Simulation summary

| Crystal | Space group | Theory | Remark | Formation energy [eV/atom] |
|---|---|---|---|---|
| cubic Tl2SbBi | F-43m, cubic | SCAN+rVV10 | doubtful: it includes the strain energy of another functional's geometry | 0.14 |